DFT results

Calculations on PbThTeO6 in P212121 with PBEsol yield a shear elastic modulus of 45 GPa and an elastic modulus (E) of 121 GPa. With r²SCAN+U, we obtain for V₄Ta₂O₉ in P1̄ a bulk modulus of 147 GPa.